According to PBEsol+DMFT, a substitutional Cr impurity at the Cu site in CuSrF₄ (space group No. 140) (substituted fraction x = 1/4) has a largest paramagnetic-state d-shell local moment at long times of 3.933 Bohr magnetons and a largest equal-time local magnetic moment of any d shell of 3.967 Bohr magnetons. According to PBEsol+DMFT, NiCo₃Ir (space group No. 160) has a largest paramagnetic-state d-shell local moment at long times of 0.910 Bohr magnetons, a largest equal-time local magnetic moment of any d shell of 1.653 Bohr magnetons and a ratio of the quasiparticle effective mass to the band mass of 2.129. At the PBEsol+DMFT level, the (100) surface plane of Z phase (CrTaN) (6.0 Å thick film) shows a largest paramagnetic-state d-shell local moment at long times of 0.818 Bohr magnetons, a largest equal-time local magnetic moment of any d shell of 2.244 Bohr magnetons and a ratio of the quasiparticle effective mass to the band mass of 1.387. At the PBEsol+DMFT level, a substitutional Ti impurity at the Zn site in kesterite SnZnCu₂S₄ (substituted fraction x = 1/5) shows a largest paramagnetic-state d-shell local moment at long times of 1.596 Bohr magnetons and a largest equal-time local magnetic moment of any d shell of 2.026 Bohr magnetons. According to PBEsol+DMFT, FeCsI₃ (space group No. 12) has a largest paramagnetic-state d-shell local moment at long times of 3.811 Bohr magnetons and a largest equal-time local magnetic moment of any d shell of 3.841 Bohr magnetons. At the PBEsol+DMFT level, a substitutional Mn impurity at the Ru site in skutterudite Ru₄BaSb₁₂ (substituted fraction x = 1/8) shows a largest paramagnetic-state d-shell local moment at long times of 3.244 Bohr magnetons and a largest equal-time local magnetic moment of any d shell of 3.423 Bohr magnetons. According to PBEsol+DMFT, NbCo4Cu (space group F-43m) has a largest paramagnetic-state d-shell local moment at long times of 0.446 Bohr magnetons and a largest equal-time local magnetic moment of any d shell of 1.758 Bohr magnetons. According to PBEsol+DMFT, Ca3Ni2O6 (space group I4/mmm) has a largest paramagnetic-state d-shell local moment at long times of 0.864 Bohr magnetons, a largest equal-time local magnetic moment of any d shell of 1.401 Bohr magnetons and a ratio of the quasiparticle effective mass to the band mass of 3.264. According to PBEsol+DMFT, a neutral Fe vacancy in Fe₂RbTe₃ (space group No. 63) (24-atom simulation cell) has a largest paramagnetic-state d-shell local moment at long times of 1.930 Bohr magnetons and a largest equal-time local magnetic moment of any d shell of 2.417 Bohr magnetons. At the PBEsol+DMFT level, the (100) Fe₄DySi₂ surface (space group No. 136) (7.0 Å thick film) shows a largest paramagnetic-state d-shell local moment at long times of 1.636 Bohr magnetons, a largest equal-time local magnetic moment of any d shell of 2.267 Bohr magnetons and a ratio of the quasiparticle effective mass to the band mass of 2.705. According to PBEsol+DMFT, VSe (space group No. 63) has a largest paramagnetic-state d-shell local moment at long times of 2.897 Bohr magnetons and a largest equal-time local magnetic moment of any d shell of 3.046 Bohr magnetons. At the PBEsol+DMFT level, Al₂Rh₄FeMg (space group No. 123) shows a largest paramagnetic-state d-shell local moment at long times of 2.998 Bohr magnetons and a largest equal-time local magnetic moment of any d shell of 3.131 Bohr magnetons.